NaCu3Hg2Ge2S8 (C2)
functional: PET-MAD-S 1.6 (machine-learned potential)
shear sound speed (polycrystalline): 2.086 km/s
Debye temperature from elastic wave velocities: 252.8 K

ordered Mg1.5Cd0.5Pt3Si (R3m)
functional: SevenNet-0 (machine-learned potential)
shear sound speed (polycrystalline): 1.522 km/s
Debye temperature from elastic wave velocities: 201.7 K

Mn3CrPt12 (Im-3m)
functional: DFT-PBEsol
shear sound speed (polycrystalline): 2.354 km/s
Debye temperature from elastic wave velocities: 322.0 K

Ni2PdAu3Zn6 (I4mm)
functional: SevenNet-0 (machine-learned potential)
shear sound speed (polycrystalline): 1.069 km/s
Debye temperature from elastic wave velocities: 148.6 K

ordered Cd0.8Zn0.2Se0.1S0.7Te0.2 (C2)
functional: Stillinger-Weber (force field)
shear sound speed (polycrystalline): 2.494 km/s
Debye temperature from elastic wave velocities: 280.3 K

Co3Ag2PdSb6 (R-3)
functional: PET-OMat-S (machine-learned potential)
shear sound speed (polycrystalline): 1.941 km/s
Debye temperature from elastic wave velocities: 239.4 K

Ti4MoWP4 (P4/m)
functional: PET-OMAD-S (machine-learned potential)
shear sound speed (polycrystalline): 3.732 km/s
Debye temperature from elastic wave velocities: 516.2 K

Li10ZnAgCu2 (C2)
functional: PET-OMat-S (machine-learned potential)
shear sound speed (polycrystalline): 1.808 km/s
Debye temperature from elastic wave velocities: 242.6 K

LaCuAu2 (Cmcm)
functional: PET-OMat-S (machine-learned potential)
shear sound speed (polycrystalline): 1.437 km/s
Debye temperature from elastic wave velocities: 172.6 K

MgIn2SeSTe2 (P1)
functional: PBE0-1/3
shear sound speed (polycrystalline): 1.799 km/s
Debye temperature from elastic wave velocities: 188.8 K

ordered LaP0.25Sb0.25As0.5 (Cmmm)
functional: SevenNet-l3i5 (machine-learned potential)
shear sound speed (polycrystalline): 2.338 km/s
Debye temperature from elastic wave velocities: 248.3 K

ordered Ge0.5Sn0.25Si0.25O2 (P-1)
functional: rigid-ion Morse (force field)
shear sound speed (polycrystalline): 4.907 km/s
Debye temperature from elastic wave velocities: 761.9 K

Y3TiO6 (R3)
functional: MACE-MPA-0 (machine-learned potential)
shear sound speed (polycrystalline): 3.333 km/s
Debye temperature from elastic wave velocities: 465.2 K

Rh3Co2Ru2Ti (Pmm2)
functional: PET-OMat-S (machine-learned potential)
shear sound speed (polycrystalline): 3.016 km/s
Debye temperature from elastic wave velocities: 421.8 K

ordered BeZnTe1.5S0.5 (Cm)
functional: PET-OMat-S (machine-learned potential)
shear sound speed (polycrystalline): 2.366 km/s
Debye temperature from elastic wave velocities: 272.8 K

KNa2YBr3Cl3 (P1)
functional: PET-MAD-S 1.6 (machine-learned potential)
shear sound speed (polycrystalline): 1.514 km/s
Debye temperature from elastic wave velocities: 161.2 K